Calculated properties

[SevenNet-0 (machine-learned potential)] SrMg2F6 (space group P-31m): formation enthalpy = -3.63 eV/atom
[r²SCAN] RhNi3Se8 (space group P-3m1) (remark: doubtful: it includes the strain energy of another functional's geometry): formation enthalpy = -0.36 eV/atom
[r2SCAN+D3(BJ)] ordered Zr0.75Ti0.25Te2 (space group R-3m): formation enthalpy = -0.98 eV/atom
[PBEsol] ScCoTiSi2 (space group C2/m): formation enthalpy = -0.86 eV/atom